Computed values

With PBEsol, we obtain for silver gallium sulfide (No. 156) a directionally averaged hole effective mass (harmonic mean) of 0.529 mₑ.
Calculations on CdTl2SiS4 (No. 121) with MACE-MPA-0 (machine-learned potential) yield a G_VRH of 9.96 GPa, a Young's modulus (Voigt–Reuss–Hill average) of 26.57 GPa, a single-crystal elastic constant C11 of 41.10 GPa, a single-crystal elastic constant C12 of 16.38 GPa, a single-crystal elastic constant C13 of 12.77 GPa and a single-crystal elastic constant C33 of 82.17 GPa.
Calculations on Cu3ZnMg2Sr2Si4 (No. 8) with HSE06 yield a computed band-gap energy of 0.00 eV.
Calculations on triiron boride (No. 62) (uniaxial strain ∥ [001]: +1.5%) with PBEsol yield a volume per atom of 9.3 Å^3/atom.
With PBEsol, we obtain for CsCl-type LaIn (Pm-3m) a ΔE_f of -0.53 eV atom⁻¹.
With r2SCAN, we obtain for MnGdSi (No. 129) (-0.5% (100) biaxial strain) an electronic density of states near the Fermi level (within about 0.2 eV) of 0.601 states/eV per atom, a spin polarization around the Fermi energy of -26.93 % and a highest spin magnetic moment among all atomic sites of 6.931 μB.
With r2SCAN, we obtain for Cu3CaSi2 (No. 12) an electronic density of states near the Fermi level (within about 0.4 eV) of 0.385 states/eV per atom and a relative total energy (P6/mmm phase taken as zero) of -85.33 meV per atom.
Calculations on Co2PdNi2 (C2/m) with mTASK yield a magnetic moment of 1.17 Bohr magnetons per atom.